First-principles data

Formula & System & Method & Remark & Result \\
\hline
amorphous MoO3 with 4.1 OH per nm² (a model of molybdenum's native oxide) & reaction Ru(EtCp)2 → C14H17Ru* + H* (by C-H scission; Ru(EtCp)2 = bis(ethylcyclopentadienyl)ruthenium) at a full inhibitor layer of bis(dimethylamino)dimethylsilane (bound by SiMe2(NMe2)2 + H* → SiC4H12N* + C2H7N; 2.0 per nm²), less one molecule per cell,, 1.46 nm² cell & optB88-vdW//r²SCAN+rVV10 & not checked against measurements; one patch of a glass that a learned potential made & E(adsorbed products) − E(separated reactants) -0.56 eV \\
clean (110) surface of tungsten & reaction Mo(cht)(CO)3 → Mo(cht)(CO)2* + CO* (Mo(cht)(CO)3 = tricarbonyl(cycloheptatriene)molybdenum) at a full inhibitor layer of pyridine (bound by pyridine → C5H4N* + ½ H2; 4.7 per nm²), surface cell area 1.48 nm² & rev-vdW-DF2//r²SCAN+rVV10 & not checked against measurements; the inhibitors move aside, over an unknown barrier & E(adsorbed products) − E(separated reactants) 0.03 eV \\
a-HfO$_2$ with 6.7 F/nm² & reaction MoO2Cl2 → MoO2Cl* + Cl* at a full inhibitor layer of (dimethylamino)trimethylsilane (bound by SiMe3(NMe2) + F* → C2H6N* + SiC3H9F; 2.5 per nm²), surface cell area 1.19 nm² & rev-vdW-DF2//r²SCAN+rVV10 & not checked against measurements; from a constrained structure, not a true saddle; one patch of a glass that a learned potential made; the slab has a lower form & apparent activation energy relative to the separated reactants -0.49 eV; E$_a$ from the adsorbed state 0.51 eV; TS energy on the inhibited surface relative to that on the uninhibited surface, each at its best site 0.05 eV \\
non-crystalline Al$_2$O$_3$ with 7.2 surface OH groups per square nanometer & reaction O-H* + ZnEt2 → O-ZnEt* + C2H6 (ZnEt2 = diethylzinc) at a full inhibitor layer of (dimethylamino)trimethylsilane (bound by SiMe3(NMe2) + H* → SiC3H9* + C2H7N; 2.7 per nm²), 1.11 nm² surface unit cell, gas-phase pressure of 10 Pa & transition-state theory on r²SCAN+rVV10 & not checked against measurements; one patch of a glass that a learned potential made; the slab has a lower form; with estimated vibrations & lg(r$_{net}$ / s⁻¹) per site, competing pathways excluded, T = 150 °C 0.1; lg(r$_{net}$ / s⁻¹) per site, competing pathways excluded, T = 250 °C -0.1; lg(r$_{net}$ / s⁻¹) per site, competing pathways excluded, T = 350 °C -0.2 \\
clean (111) surface of copper & reaction [C4H9S]* + Ru(acac)2(CO)2 → acac* + [C4H9S]Ru(acac)(CO)2 (Ru(acac)2(CO)2 = bis(acetylacetonato)dicarbonylruthenium) at a full inhibitor layer of butanethiol (bound by BuSH → C4H9S* + ½ H2; 6.1 per nm²), 1.48 nm² surface unit cell, gas-phase pressure of 10 Pa & transition-state theory on rev-vdW-DF2//r²SCAN+rVV10 & not checked against measurements; a structure isn't fully relaxed; a surface atom is drawn up, over an unknown barrier; an inhibitor lifts off the surface, over an unknown barrier; from a constrained structure, not a true saddle; with estimated vibrations & log k (base 10, k in s⁻¹) for the surface reaction from the adsorbed state at 250 °C -25.6 \\
amorphous SiO2 with 4.1 OH per nm² & HfCl4 adsorbed on a full inhibitor layer of benzoic acid (bound by PhCOOH + OH* → C7H5O2* + H2O; 3.4 per nm²), 1.45 nm² cell, gas at 10 Pa & transition-state theory on HSE06-D3(BJ)//r²SCAN+rVV10 & not checked against measurements; one patch of a glass that a learned potential made; the slab has a lower form; with estimated vibrations & log10(equilibrium coverage) of the molecularly adsorbed species at 250 °C, as a fraction of sites and with reactions neglected -3.6 \\
pristine TiN(100) & reaction [C3H7O]* + MoCl5 → Cl* + [C3H7O]MoCl4 at a full inhibitor layer of isopropanol (bound by iPrOH → C3H7O* + ½ H2; 5.0 per nm²), 1.78 nm² surface unit cell, gas-phase pressure of 10 Pa & transition-state theory on r²SCAN+rVV10 & not checked against measurements; each molecule is taken to wait as the bound ion; from a constrained structure, not a true saddle; the adsorbed precursor is ionized, so this holds only at about one per cell; with estimated vibrations & log10 of the attempt frequency for reaction from the adsorbed state in s⁻¹ at 400 °C 10.8; log k (base 10, k in s⁻¹) for the surface reaction from the adsorbed state at 400 °C -8.8 \\
bare cubic TaN(100), distorted & reaction Ru(chd)(CO)3 → Ru(chd)(CO)2* + CO* (Ru(chd)(CO)3 = tricarbonyl(1,3-cyclohexadiene)ruthenium), 1.54 nm² cell, gas at 10 Pa & transition-state theory on r²SCAN+rVV10 & this method missed its lab check on sticking probabilities; a structure isn't fully relaxed; the ideal slab's distortion is peculiar to this cell; the product can fall back, so it assumes a further step that takes 1 s; the saddle may be that of another motion & lg(r$_{net}$ / s⁻¹) per site, competing pathways excluded, T = 150 °C -3.5; lg(r$_{net}$ / s⁻¹) per site, competing pathways excluded, T = 250 °C -2.4; lg(r$_{net}$ / s⁻¹) per site, competing pathways excluded, T = 350 °C -1.7; lg(r$_{net}$ / s⁻¹) per site, competing pathways excluded, T = 450 °C -1.2 \\
a-Si$_3$N$_4$ slab terminated by NH$_2$ (4.3 nm⁻²) and NH (4.3 nm⁻²) & reaction Mo(CO)6 → Mo(CO)5* + CO at a full inhibitor layer of octylphosphonic acid (bound by OctPO3H2 + NH2* → PC8H18O3* + NH3; 4.3 per nm²), 1.16 nm² surface unit cell, gas-phase pressure of 10 Pa & transition-state theory on r²SCAN+rVV10 & not checked against measurements; from a constrained structure, not a true saddle; its edge-sharing tetrahedra may be unusually reactive; one patch of a glass that a learned potential made; other bonds change too; the final products' energy is unknown; the slab has a lower form; with estimated vibrations & lg(r$_{net}$ / s⁻¹) per site, competing pathways excluded, T = 150 °C -97.0; lg(r$_{net}$ / s⁻¹) per site, competing pathways excluded, T = 250 °C -78.5; lg(r$_{net}$ / s⁻¹) per site, competing pathways excluded, T = 350 °C -65.9 \\
Si(100)-(2×1), with one H on each dimer atom, carrying the product of Si-H* + Ru(C6H6)(chd) → Si-Ru(C6H6)(chd·H)* & H2 adsorbed, surface cell area 1.18 nm² & transition-state theory on rev-vdW-DF2//r²SCAN+rVV10 & not checked against measurements & log10 of the molecular desorption rate constant in s⁻¹ at 150 °C 12.4; log10 of the molecular desorption rate constant in s⁻¹ at 250 °C 12.4; log10 of the molecular desorption rate constant in s⁻¹ at 350 °C 12.4; log10 of the molecular desorption rate constant in s⁻¹ at 450 °C 12.4 \\
OH-covered wurtzite CoO(0001) (5.7 bridging OH/nm²) as a model for the native oxide on Co & reaction C4H9S* → C4H8 + SH* at a full inhibitor layer of butanethiol (bound by BuSH + OH* → C4H9S* + H2O; 5.7 per nm²), surface cell area 1.40 nm² & r²SCAN+rVV10 & a structure isn't fully relaxed & length of the new H-S bond in the product 1.35 Å \\
clean (0001) surface of ruthenium & reaction Ru(tmm)(CO)3 → C7H5O3Ru* + H* (by C-H scission; Ru(tmm)(CO)3 = tricarbonyl(trimethylenemethane)ruthenium) at a full inhibitor layer of diethyl sulfide (bound by Et2S → C2H5S* + C2H5*; 2.5 per nm²), surface cell area 1.57 nm² & r²SCAN+rVV10 & not checked against measurements; the inhibitors move aside, over an unknown barrier & E(adsorbed products) − E(separated reactants) -1.23 eV \\
clean (110) surface of molybdenum & reaction MoO2Cl2 → MoOCl2* + O* at a full inhibitor layer of 1-octanethiol (bound by OctSH → C8H17S* + ½ H2; 5.9 per nm²), less one molecule per cell,, surface cell area 1.54 nm² & r²SCAN+rVV10 & the inhibitors move aside, over an unknown barrier; the reference layer relaxed to a lower form & shorter forming-or-breaking Mo-O distance at the TS 2.04 Å; larger reactive Mo-O separation at the transition state 2.56 Å; Mo–Mo distance at the reaction center in the transition-state structure 2.58 Å \\
non-crystalline Ta$_2$O$_5$ with 4.7 surface OH groups per square nanometer & reaction Mo(MeCp)(CO)2(NO) → Mo(CO)2(NO)* + MeCp* (Mo(MeCp)(CO)2(NO) = dicarbonyl(methylcyclopentadienyl)(nitrosyl)molybdenum), 1.27 nm² surface unit cell, gas-phase pressure of 10 Pa & transition-state theory on HSE06-D3(BJ)//r²SCAN+rVV10 & r2SCAN+rVV10 missed its lab check on sticking probabilities; one patch of a glass that a learned potential made; the product can fall back, so it assumes a further step that takes 1 s; the saddle may be that of another motion; the slab has a lower form; with estimated vibrations & lg(r$_{net}$ / s⁻¹) per site, competing pathways excluded, T = 150 °C -10.9; lg(r$_{net}$ / s⁻¹) per site, competing pathways excluded, T = 250 °C -9.9; lg(r$_{net}$ / s⁻¹) per site, competing pathways excluded, T = 350 °C -10.6; lg(r$_{net}$ / s⁻¹) per site, competing pathways excluded, T = 450 °C -11.2 \\
hydroxylated monoclinic ZrO2(-111), with 4.5 bridging OH per nm², carrying the product of Ru(acac)2(CO)2 → Ru(acac)(CO)2* + acac* & reaction Ru(acac)(CO)2* + H2 → RuH(CO)2* + Hacac, 1.33 nm² surface unit cell, gas-phase pressure of 10 Pa & transition-state theory on HSE06-D3(BJ)//r²SCAN+rVV10 & not checked against measurements; a higher saddle may lie on the way; the precursor's own reaction is doubtful & lg(r$_{net}$ / s⁻¹) per site, competing pathways excluded, T = 150 °C -11.5; lg(r$_{net}$ / s⁻¹) per site, competing pathways excluded, T = 250 °C -8.8; lg(r$_{net}$ / s⁻¹) per site, competing pathways excluded, T = 350 °C -7.0; lg(r$_{net}$ / s⁻¹) per site, competing pathways excluded, T = 450 °C -5.7 \\
H-terminated Si(100)-(2×1) (one H per dimer atom) vs. a-SiO$_2$ (4.1 OH/nm²) & initial uptake of bis(cyclopentadienyl)nickel with no inhibitor, P$_{prec}$ = 10 Pa & transition-state theory on optB88-vdW//r²SCAN+rVV10 (no better than guessing on published processes) & r2SCAN+rVV10 missed its lab check on sticking probabilities; first steps on ideal surfaces, not a film's selectivity; one patch of a glass that a learned potential made; the slab has a lower form; this approach missed its lab check on selectivity & log₁₀[r$_{uptake}$(H-terminated Si)/r$_{uptake}$(SiO$_2$)] at 150 °C -2.8; log₁₀[r$_{uptake}$(H-terminated Si)/r$_{uptake}$(SiO$_2$)] at 250 °C -2.5; log₁₀[r$_{uptake}$(H-terminated Si)/r$_{uptake}$(SiO$_2$)] at 350 °C -2.2 \\
native-oxide model for ruthenium consisting of a disordered RuO$_2$ layer on Ru(0001) with 3.8 OH per square nanometre & reaction Hf(NEtMe)4 → C12H31HfN4* + H* (by C-H scission; Hf(NEtMe)4 = tetrakis(ethylmethylamido)hafnium), surface cell area 1.57 nm² & rev-vdW-DF2//r²SCAN+rVV10 & r2SCAN+rVV10 missed its lab check on barriers; a lower, reacted state exists; a structure isn't fully relaxed; includes a change of the surface's moments; includes a rearrangement of the surface; its electronic state is in doubt; one patch of a glass that a learned potential made & E$_a$ from the adsorbed state 0.07 eV \\